Computed values

Mg-doped antipolar orthorhombic Pbca Hf0.5Zr0.5O2 with 3.12% Mg on the cation sites and 1.56% charge-compensating O vacancies on the O sites, clamped to the polar phase's (001) plane at +1% biaxial strain, in its own lowest orientation, one quasi-random Zr16Hf15MgO63 cell | DFT (r2SCAN) (remark: not checked against measurements) | energy relative to the polar orthorhombic Pca2_1 film: -12.8 meV per formula unit
CO adsorbed on hydroxyl-terminated MgO(111) with 13.1 bridging OH groups per nm², coverage 1.09 per nm², intact | r2SCAN+rVV10 (remark: not checked against measurements) | adsorbate binding energy E_b (more negative = stronger binding): -0.13 eV
non-crystalline Ga-Zn oxide of metal composition Ga:Zn = 5:1, O atom (bonded to 2 Ga and 1 Zn at 1.82 to 1.88 Å), defect-free, quenched sample 7 | DFT (r2SCAN) (remark: such values missed their lab check; a learned potential made the glass) | ¹⁷O NMR quadrupolar coupling parameter C_Q: 5.94 MHz | EFG tensor asymmetry: 0.43
HfO2 in Pca21, N on O's site next to N on O's site, in its lowest form at each charge | DFT (r2SCAN) (remark: not checked against measurements) | charge-state +1 relaxation volume, Fermi level pinned to the valence band edge: 5.6 Å^3 | relaxation volume at charge +1, Fermi level at the bottom of the conduction band: 7.4 Å^3
non-crystalline In-Ga oxide of metal composition In:Ga = 1:5, O atom (neighbours Ga at 1.82 Å (which has 5 O), Ga at 1.85 Å (5 O)), defect-free, quenched sample 5, 1 eV broadening, energy scale calibrated to ZnO's measured peak | r2SCAN with a full core hole (remark: not checked against measurements; a learned potential made the glass) | σ_peak (O K-edge absorption, 1st of 3 peaks): 1.28 Mb | maximum cross-section σ_max of O K-edge absorption peak 2 of 3: 0.68 Mb | O K-edge NEXAFS cross section at the 3rd of 3 maxima: 0.49 Mb
the transition state of the gas-phase protolysis Sn(NH2)Cl3 + NH3 → Sn(NH2)2Cl2 + HCl, singlet path | ωB97X-D3(BJ) | r_Sn–Cl (breaking bond): 3.27 Å | Mayer bond order for the Sn-Cl bond being cleaved: 0.19 | r_H–N (breaking bond): 1.43 Å | Mayer bond order for the H-N bond being cleaved: 0.26 | forming Sn–N bond length: 2.05 Å | Sn–N Mayer bond order (forming bond): 0.87
sphalerite-type AlN with Dy occupying 25% of the cation sublattice, stress-free, one quasi-random Al36Dy12N48 cell | DFT (PBEsol) (remark: not checked against measurements) | E − E_wz: 103.9 meV per formula unit
a-MgAl2O4, one He atom, at one cell's bottleneck, in a ring of 2 Al, 2 Mg and 4 O atoms, centred 1.87 Å from the nearest atom of the undisturbed glass, closest contact He to Al 2.05 Å, at the transition state | r2SCAN+rVV10 (remark: a learned potential made the glass) | net Bader charge of the helium atom: -0.05 e | maximum host-atom displacement: 0.26 Å | glass-network distortion energy ΔE_dist: 0.21 eV
amorphous In-Ga-Zn-O (In:Ga:Zn = 10:1:1), In atom (bonded to 4 O; to 5 O without the defect; 2.46 Å from the defect) at an O vacancy (charge 0; the missing O was bonded to 2 In, 1 Ga and 1 Zn; nearest metals In at 1.4 Å, Ga at 1.7 Å, In at 2.5 Å, Zn at 2.6 Å and In at 3.5 Å) | HSE06 on r2SCAN geometries (remark: such values missed their lab check, which had only other elements; a learned potential made the glass) | quadrupole coupling constant C_Q of ¹¹⁵In: -208 MHz
non-crystalline Ga-Zn oxide of metal composition Ga:Zn = 1:1, O atom (bonded to 1 Ga and 3 Zn; 2.89 Å from the defect) at interstitial H (charge +1; as a hydroxyl; nearest metals Zn at 2.4 Å, Zn at 2.4 Å, Zn at 2.4 Å, Zn at 2.7 Å and Ga at 2.7 Å) | LAK on r2SCAN geometries (remark: such values missed their lab check; a learned potential made the glass) | ¹⁷O NMR quadrupolar coupling parameter C_Q: 3.36 MHz
cubic RuSi (ruthenium monosilicide) in Pm-3m, No. 221, nickel diffusion via vacancies, on Ru's site, paired with a vacancy of Ru | RPBE on r2SCAN geometries (remark: the same calculation in r2SCAN missed its lab check; an upper bound) | E_a for diffusion at constant c_v: 3.06 eV
the aqueous cleavage of the Si-N bond of Si(NH2)2(OH)-NHSiH3 (a cluster model of silicon nitride) by acid hydrolysis with H3O⁺, 6 further explicit waters, etchant at 1 mol/L, associative path | LC-ωPBE-D3(BJ)/SMD//B3LYP-D4 (remark: this method missed its lab check; probably overstates the barrier, as another protonated group would leave first; ωB97M-V's Si-N barriers are far below those from measured etch rates) | free energy of activation ΔG_act (25 °C, max. rise from reactants or any prior minimum): 61.5 kJ mol⁻¹ | log10(k_Eyring/s⁻¹) per bond at 25 °C with 1 mol/L etchant: 2.0
gas-phase protolysis Ru(Me-amd)2(CO)2 + (CH3)3CNH2 → Ru((CH3)3CNH)(Me-amd)(CO)2 + HMe-amd, HMe-amd: N,N'-dimethylacetamidine, Me-amd: N,N'-dimethylacetamidinate | transition-state theory with Eckart tunneling on PBE0-D3(BJ)//ωB97X-D3(BJ) (ωB97X-V for some structures) (remark: the same calculation in ωB97M-V missed its lab check on rates; in ωB97M-V at 300 °C it's limited by the products' separation, so only an upper bound; overstated, as the saddle lies below the reactants; a second search found a slower path, over a saddle) | log₁₀[k_∞(100 °C)/(cm³ molec⁻¹ s⁻¹)]: -23.3 | log₁₀[k_∞(200 °C)/(cm³ molec⁻¹ s⁻¹)]: -20.1 | log₁₀[k_∞(300 °C)/(cm³ molec⁻¹ s⁻¹)]: -17.9 | log₁₀[k_∞(400 °C)/(cm³ molec⁻¹ s⁻¹)]: -16.4
hydroxylated monoclinic ZrO2(-111), with 4.5 bridging OH per nm², surface O atom (bonded to Zr, and to Zr of the adsorbate; 0.6 Å above the adsorbate-free surface's top heavy atom) beside the adsorbed product of the step (O)2Zr(NEtMe)2* + H2O → (O)2Zr(NEtMe)(OH)* + HNEtMe (earlier: Zr(NEtMe)4 binds at O-H and loses NEtMe as HNEtMe, then the grafted group loses NEtMe as HNEtMe to another O-H), coverage 0.75 per nm² | r2SCAN on r2SCAN+rVV10 geometries (remark: the product may have lower forms) | Bader effective charge of oxygen in the ground state: -1.22 e | q_Bader(O) with the core hole (hole charge included): -0.75 e
cubic ordered In0.25Al0.75As in P-43m, No. 215, tungsten interstitial defect, an ordered alloy, in the growth that favours it most, with chemical potentials relative to the elements of 0 eV for W | r2SCAN with HSE06 band edges (remark: a lower state may be missing; not checked against measurements) | formation energy in the +2 charge state with the Fermi level at the valence band maximum: 3.02 eV | formation energy in the +1 charge state with the Fermi level at the valence band maximum: 3.63 eV | formation energy in the 0 charge state with the Fermi level at the valence band maximum: 4.74 eV | formation energy in the -2 charge state with the Fermi level at the valence band maximum: 9.73 eV | defect formation energy with E_F halfway between the VBM and CBM: 4.70 eV
the reaction Co(iPr-amd)2* → Co(CH3CH(CH3)NC(CH2)NCH(CH3)CH3)(iPr-amd)* + H* on Si-terminated CoSi2(111) precovered with 2.0 N(CH3)2 per nm², 1.49 nm² cell, iPr-amd: N,N'-diisopropylacetamidinate | RPBE//rev-vdW-DF2 (remark: the clean surface was searched harder than the layer; may be bound too weakly, as this method favours another spin; it binds differently on the clean surface) | E_TS(covered) − E_TS(clean), both relative to the gas phase: 1.12 eV
reaction Ti(CH3)2(NH3)Cp2* → Ti(CH3)2Cp2* + NH3* on N/Ti-terminated TiN(100) | harmonic transition-state theory on RPBE//rev-vdW-DF2 | log10 k_f(200 °C) in s⁻¹: 7.5 | log10 k_f(300 °C) in s⁻¹: 8.4 | log10 k_f(400 °C) in s⁻¹: 9.1 | lg(k_rev/s⁻¹) at 300 °C, site-normalised, unit coverages: 0.0
CuAu-type In0.5Ga0.5As, tin incorporated on the indium sublattice paired with the indium vacancy, an ordered alloy, in its lowest form at each charge | hybrid DFT (HSE06) (remark: not checked against measurements) | lowest of the three principal elastic dipole components, charge -2, Fermi level pinned to the VBM (positive = lattice dilation): -12.6 eV | intermediate principal component of the defect elastic dipole in charge state -2, Fermi energy at the valence-band maximum, positive for a defect that expands the host: -12.4 eV | largest principal elastic dipole component, q = -2, Fermi level referenced to and set at the VBM (positive sign for lattice dilation): -6.0 eV
Si (elemental silicon), carbon substitutional paired with a nitrogen interstitial defect, net spin 0 μB at charge +1 and 1 μB at charge 0 | DD-r2SCAN (remark: such values missed their lab check) | lattice relaxation energy in charge state +1, starting from the relaxed structure of charge state 0: 0.24 eV | S_HR in charge state +1, from the geometry of charge state 0: 9.3 | effective phonon energy at charge +1, +1/0 configuration coordinate: 26 meV | lattice relaxation energy in charge state 0, starting from the relaxed structure of charge state +1: 0.17 eV | S_HR in charge state 0, from the geometry of charge state +1: 5.7 | effective phonon energy at charge 0, +1/0 configuration coordinate: 31 meV
reaction of Nb(N(CH3)2)5 with BH3 in the gas phase to give NbH(N(CH3)2)4 and BH2N(CH3)2 | PBE0-D3(BJ)//ωB97X-D3(BJ) (remark: not checked against measurements) | relative enthalpy ΔH of the singlet TS in step 2 of 2 at 298 K (separated reactants as zero): -127.8 kJ mol⁻¹
α-aluminium oxide, germanium incorporated on the aluminum sublattice paired with lanthanum incorporated on the aluminum sublattice, charge 0, spin 1/2, about C1 symmetry, nucleus: O with 2 Al at 1.81 to 1.94 Å, 1 Ge at 1.98 Å and 1 La at 2.15 Å, 1.98 Å from the atom with the most spin | hybrid DFT (HSE06) (remark: this charge is never the stable one) | site-projected net spin of p character (PAW sphere): 0.049 electrons
tetragonal P4mm BaTiO3(001) ferroelectric capacitor with Pt(001) electrodes under short-circuit boundary conditions, 17 cation planes thick, ending in TiO2, fcc Pt strained to fit the film, abrupt single-domain model, with Hf in place of all the outermost cations at its top interface, polarized toward the top interface, reached by spontaneous reversal from the opposite polarity, planes counted from the interface that the polarization points away from | r2SCAN+rVV10 (remark: not checked against measurements) | mean cation Bader charge q_Bader in cation plane 1: 2.19 e | mean cation Bader charge q_Bader in cation plane 2: 1.57 e | mean cation Bader charge q_Bader in cation plane 3: 2.28 e | mean cation Bader charge q_Bader in cation plane 4: 1.56 e | mean cation Bader charge q_Bader in cation plane 5: 2.29 e | mean cation Bader charge q_Bader in cation plane 6: 1.56 e
an O vacancy holding one H in amorphous In-Hf oxide (In:Hf = 5:1) | hybrid DFT (HSE06) (remark: a learned potential made the glass; not checked against measurements; in r2SCAN it would probably ionise first at some sites) | σ over sites of the lowest single-hop barrier for metal-bonded H to hydroxyl, charge +1: 0.33 eV | spread (1σ) over sites in the smallest single-hop diffusion barrier of H among the cations, charge state +1: 0.43 eV
reaction CoCp2* → Co(Cp)* + (Cp)* on Co/Si-terminated CoSi(100) precovered with 14.1 Si per nm², 1.56 nm² cell | harmonic transition-state theory on RPBE//rev-vdW-DF2 (remark: DFT didn't follow the whole path; may be too fast, as any rise to the separated fragments isn't counted) | log10 k_f(200 °C) in s⁻¹: -5.8 | log10 k_f(300 °C) in s⁻¹: -2.6 | log10 k_f(400 °C) in s⁻¹: -0.2 | log10 of the reactive uptake coefficient per gas-surface collision at T = 300 °C: -18.6
H-capped Ge(100)-(2×1) dimer surface, one H per dimer atom, after Cl substitution of 4.7 H per square nanometre, reaction H(surface) + HCl(g) → Cl(surface) + H2(g), 1.28 nm² cell | RPBE//r2SCAN+rVV10 (remark: r2SCAN+rVV10 missed its lab check on metals) | mean energy change of the reaction on going from zero to this coverage: -0.47 eV | mean energy of reaction for raising the coverage from 3.1 per nm² to this value: -0.37 eV
amorphous Ga2O3, O atom (bonded to 4 Ga at 1.92 to 2.09 Å), defect-free, quenched sample 5 | DFT (r2SCAN) (remark: such values missed their lab check; a learned potential made the glass) | ¹⁷O NMR quadrupolar coupling parameter C_Q: -1.33 MHz | EFG tensor asymmetry: 0.67
clean Ir(111) surface, Se atom (bonded to 2 H, and to Ir of the surface) of intact adsorbed H2Se, coverage 0.98 per nm² | PBEsol ΔSCF on r2SCAN+rVV10 geometries (remark: not checked against measurements; at best metastable, as a reacted form is lower) | XPS chemical shift of Se 3d5/2 vs. Se bonded to 2 H in H2Se(g) (adsorbate-free surface work function added): -0.72 eV
substitutional Ti on the Ni site at the Σ7(321)[-111] symmetric tilt grain boundary in CsCl-type NiAl, 1.09 solute atoms per nm² | DFT (r2SCAN) | min. Ti-Ni interatomic distance, d_min: 2.55 Å | min. Ti-Al interatomic distance, d_min: 2.57 Å | GB expansion along the plane normal, referenced to the clean GB: 0.07 Å
reaction of Al(CH3)2Cl with HBr to form Al(CH3)2Br and HCl in the gas phase | transition-state theory with Eckart tunneling on CCSD(T)//ωB97X-D3(BJ) (remark: the same calculation in ωB97M-V missed its lab check on rates; overstated, as the saddle lies below the reactants; its basis overbinds saddles with such heavy atoms, so the barrier is probably too low) | log₁₀[k_∞(100 °C)/(cm³ molec⁻¹ s⁻¹)]: -13.2 | log₁₀[k_∞(200 °C)/(cm³ molec⁻¹ s⁻¹)]: -13.2 | log₁₀[k_∞(300 °C)/(cm³ molec⁻¹ s⁻¹)]: -13.2 | log₁₀[k_∞(400 °C)/(cm³ molec⁻¹ s⁻¹)]: -13.1
elementary step CH3C* + * → CH2C* + H* on Ni2Al3(10-11) with Al termination | rev-vdW-DF2 (remark: this method missed its lab check) | activation barrier relative to the adsorbed reactant: 1.29 eV
amorphous In-Ga-Zn oxide (In:Ga:Zn = 2:1:2), 14 Ga atoms, defect-free, quenched sample 6 | HSE06 on r2SCAN geometries (remark: such values missed their lab check; a learned potential made the glass) | mean absolute ⁷¹Ga NQCC (C_Q) over all Ga nuclei: 19.1 MHz | magnitude of the ⁷¹Ga quadrupole coupling constant C_Q averaged over the 9 atoms with 4 O nearest neighbors: 17.2 MHz | magnitude of the ⁷¹Ga quadrupole coupling constant C_Q averaged over the 5 atoms with 5 O nearest neighbors: 22.7 MHz
bare Ag(111) surface, ordered monolayer of the amine C8H19N (R-NH2 → RNH2*, R = octyl), 5.56 molecules per nm², 2 per cell | rev-vdW-DF2 (remark: not every molecule is bonded to the surface) | no. of gauche bonds in tails: 0 per cell | average number of bonds to the surface: 0.5 per molecule | N–Ag adsorption bond length (N of the molecule, Ag of the surface): 2.41 Å